Calculated properties

formula  symmetry  system  theory  volume [Å³ per atom]
rhombohedral FeCo2  R3m  +1.5% biaxial strain in the (10-10) plane  PBEsol  11